Computed values

r²SCAN gives a Zn atom (bonded to 4 O; 2.52 Å from the defect) at interstitial H (charge +1; as a hydroxyl; nearest metals Zn at 2.5 Å, Zn at 2.5 Å, In at 2.8 Å, In at 2.9 Å and In at 3.1 Å) in amorphous In-Zn oxide (In:Zn = 1:1) (remark: not checked against measurements; a learned potential made the glass; without the cell's charged background, about 0.2 eV higher per unit of positive charge; with the core hole its sign may differ) an initial-state Zn 1s core-level binding energy shift relative to the Zn average in the defect-free film of 0.38 eV and a Zn 1s binding energy shift in the initial-state approximation, relative to the same atom without the defect of 0.14 eV.
r²SCAN gives a Zn atom (bonded to 5 O; 3.69 Å from the defect) at interstitial H (charge -1; as H on metal; nearest metals Zn at 1.8 Å, In at 1.8 Å, In at 2.8 Å, Ga at 2.9 Å and In at 3.0 Å) in non-crystalline In–Ga–Zn oxide with [In]:[Ga]:[Zn] = 4:1:1 (remark: not checked against measurements; a learned potential made the glass; usually not the lowest form at this charge; without the cell's charged background, about 0.2 eV higher per unit of positive charge; with the core hole its sign may differ) an initial-state Zn 1s core-level binding energy shift relative to the Zn average in the defect-free film of -0.06 eV and a Zn 1s binding energy shift in the initial-state approximation, relative to the same atom without the defect of -0.10 eV.
r²SCAN predicts that a Zn atom (bonded to 3 O and 1 H; to 4 O without the defect; 1.68 Å from the defect) at an O vacancy holding one H (charge -1; as H on metal; the missing O was bonded to 4 Zn; nearest metals Zn at 1.3 Å, Zn at 1.7 Å, Zn at 1.7 Å, Zn at 2.8 Å and In at 3.3 Å) in amorphous InZnO_x (In/Zn = 1/3) (remark: not checked against measurements; a learned potential made the glass; it may ionize in a larger cell; metals trap two of the electrons, and in HSE06 such forms are almost never as stable as charge +1; includes a lasting rearrangement of the glass; without the cell's charged background, about 0.2 eV higher per unit of positive charge; with the core hole its sign may differ) has an initial-state Zn 1s core-level binding energy shift relative to the Zn average in the defect-free film of 0.21 eV and a Zn 1s binding energy shift in the initial-state approximation, relative to the same atom without the defect of 0.35 eV.
r²SCAN gives a Zn atom (bonded to 4 O; 3.76 Å from the defect) at an O vacancy holding two H (charge +2; as one H on metal and a hydroxyl; the missing O was bonded to 1 In, 1 Ga and 2 Zn; nearest metals Ga at 1.9 Å, Zn at 2.0 Å, Zn at 2.2 Å, In at 3.1 Å and Ga at 3.5 Å) in non-crystalline In–Ga–Zn oxide with [In]:[Ga]:[Zn] = 1:3:6 (remark: not checked against measurements; a learned potential made the glass; without the cell's charged background, about 0.2 eV higher per unit of positive charge; with the core hole its sign may differ) an initial-state Zn 1s core-level binding energy shift relative to the Zn average in the defect-free film of -0.08 eV and a Zn 1s binding energy shift in the initial-state approximation, relative to the same atom without the defect of 0.01 eV.
r²SCAN gives a Zn atom (bonded to 4 O; 2.60 Å from the defect) at an O vacancy holding one H (charge +1; as H on metal; the missing O was bonded to 2 In and 2 Zn; nearest metals Zn at 1.8 Å, In at 2.1 Å, In at 2.5 Å, Zn at 2.6 Å and In at 3.1 Å) in non-crystalline In–Ga–Zn oxide with [In]:[Ga]:[Zn] = 3:1:2 (remark: not checked against measurements; a learned potential made the glass; without the cell's charged background, about 0.2 eV higher per unit of positive charge; with the core hole its sign may differ) an initial-state Zn 1s core-level binding energy shift relative to the Zn average in the defect-free film of 0.44 eV and a Zn 1s binding energy shift in the initial-state approximation, relative to the same atom without the defect of 0.21 eV.
r²SCAN gives a Zn atom (bonded to 4 O; 2.60 Å from the defect) at interstitial H (charge +1; as a hydroxyl; nearest metals In at 2.5 Å, Zn at 2.6 Å, In at 2.8 Å, In at 2.8 Å and Zn at 2.8 Å) in non-crystalline In–Ga–Zn oxide with [In]:[Ga]:[Zn] = 3:1:1 (remark: not checked against measurements; a learned potential made the glass; includes a lasting rearrangement of the glass; without the cell's charged background, about 0.2 eV higher per unit of positive charge; with the core hole its sign may differ) an initial-state Zn 1s core-level binding energy shift relative to the Zn average in the defect-free film of 0.04 eV and a Zn 1s binding energy shift in the initial-state approximation, relative to the same atom without the defect of 0.20 eV.
r²SCAN gives a Zn atom (bonded to 4 O; 2.77 Å from the defect) at interstitial H (charge -1; as H on metal; nearest metals In at 1.8 Å, Ga at 2.7 Å, Zn at 2.8 Å, Ga at 3.1 Å and In at 3.3 Å) in reduced-density amorphous InGaZnO₄ (ρ = 4.75 g cm⁻³) (remark: not checked against measurements; a learned potential made the glass; usually not the lowest form at this charge; without the cell's charged background, about 0.2 eV higher per unit of positive charge; with the core hole its sign may differ) an initial-state Zn 1s core-level binding energy shift relative to the Zn average in the defect-free film of 0.39 eV and a Zn 1s binding energy shift in the initial-state approximation, relative to the same atom without the defect of -0.03 eV.
r²SCAN gives a Zn atom (bonded to 4 O; 3.66 Å from the defect) at interstitial H (charge -1; as a hydroxyl; nearest metals Zn at 2.2 Å, Zn at 2.7 Å, In at 2.7 Å, Zn at 2.7 Å and Zn at 2.8 Å) in non-crystalline In–Ga–Zn oxide with [In]:[Ga]:[Zn] = 1:1:4 (remark: not checked against measurements; a learned potential made the glass; it may ionize in a larger cell; metals trap two of the electrons, and in HSE06 such forms are almost never as stable as charge +1; without the cell's charged background, about 0.2 eV higher per unit of positive charge; with the core hole its sign may differ) an initial-state Zn 1s core-level binding energy shift relative to the Zn average in the defect-free film of -0.30 eV and a Zn 1s binding energy shift in the initial-state approximation, relative to the same atom without the defect of -0.20 eV.